Calculated properties

At the optB86b-vdW level, a ZrSSe (S-Zr-Se from the bottom) on HfSe2 bilayer with both layers on AbC sites (stacking listed bottom to top, anions in uppercase, layers strained to a common in-plane lattice constant) (remark: not checked against measurements) shows a calculated band gap of 0.30 eV.